Calculated properties

AlB2-type TiB2 (P6/mmm), -3% biaxial strain in the (11-20) plane, other dimensions held / RPBE / density of states within about 0.2 eV of the Fermi energy: 0.118 states/eV per atom / E(ε) − E(0): 33.29 meV per atom / direction-averaged in-plane stress σ_ip (positive for tension): -21.79 GPa
CoNi2Cu3 (Cm) / vdW-DF-C09 / density of states within about 0.2 eV of the Fermi energy: 1.360 states/eV per atom / spin polarisation of the electronic states near the Fermi level: -72.70 % / largest single-site spin moment (m_max): 1.529 μB
rhombohedral CoAuSi4 (R-3m) / GGA-PBEsol / density of states within about 0.2 eV of the Fermi energy: 0.361 states/eV per atom
WMoC2 (Pmm2), -1.6% uniaxial strain along [010] / GGA-PBE / density of states within about 0.2 eV of the Fermi energy: 0.183 states/eV per atom / mean Fermi speed: 5.189 10⁵ m/s
monoclinic NbMoCN (C2), -1% biaxial strain in the (001) plane / GGA-PBEsol / density of states within about 0.2 eV of the Fermi energy: 0.169 states/eV per atom / E(ε) − E(0): 4.963 meV per atom / direction-averaged in-plane stress σ_ip (positive for tension): -7.606 GPa
B2 MgSc, +0.8% uniaxial strain along [110] / GGA-PBEsol / density of states within about 0.2 eV of the Fermi energy: 1.234 states/eV per atom / mean Fermi speed: 3.154 10⁵ m/s / E(ε) − E(0): 0.261 meV per atom / uniaxial stress σ (positive in tension): 0.566 GPa
hexagonal InNiO3 (P63/mmc) / GGA-PBEsol (remark: doubtful) / density of states within about 0.2 eV of the Fermi energy: 0.481 states/eV per atom
MnCoAl2 (P4/mmm), +2.4% biaxial strain in the (110) plane, other dimensions held / GGA-PBEsol / density of states within about 0.2 eV of the Fermi energy: 0.716 states/eV per atom / mean Fermi speed: 2.685 10⁵ m/s / spin polarisation of the electronic states near the Fermi level: -67.73 % / largest single-site spin moment (m_max): 1.704 μB / E(ε) − E(0): 16.03 meV per atom / direction-averaged in-plane stress σ_ip (positive for tension): 8.198 GPa
Rb2Zn3GeAs4 (C222) / RPBE (remark: doubtful) / density of states within about 0.2 eV of the Fermi energy: 0.102 states/eV per atom
TiMoS4 (P-6m2), +1.5% biaxial strain in the (0001) plane / r2SCAN+rVV10 (remark: doubtful) / density of states within about 0.2 eV of the Fermi energy: 0.175 states/eV per atom
cubic perovskite SrVO3, +2.4% biaxial strain in the (110) plane, other dimensions held / GGA-PBEsol / density of states within about 0.2 eV of the Fermi energy: 0.337 states/eV per atom / largest single-site spin moment (m_max): 0.000 μB / E(ε) − E(0): 17.23 meV per atom / direction-averaged in-plane stress σ_ip (positive for tension): 10.17 GPa
tetragonal SrPbNb2O6 (P4/mmm) / WC / density of states within about 0.2 eV of the Fermi energy: 0.328 states/eV per atom
tetragonal MoFeNi2 (P4/mmm) / GGA-PBE / density of states within about 0.2 eV of the Fermi energy: 0.862 states/eV per atom / largest single-site spin moment (m_max): 2.653 μB
orthorhombic TaSiCSn (Pmm2), at 20 GPa / LDA / density of states within about 0.2 eV of the Fermi energy: 0.442 states/eV per atom
trigonal AgPd2AuIn2 (P3m1) / GGA-PBEsol / density of states within about 0.2 eV of the Fermi energy: 0.387 states/eV per atom
orthorhombic TiTaSiGe (Pmmm), -4.5% biaxial strain in the (001) plane / LDA (remark: doubtful: the average over energy may be far from the value at the Fermi level itself, and can even change the other way) / density of states within about 0.2 eV of the Fermi energy: 0.541 states/eV per atom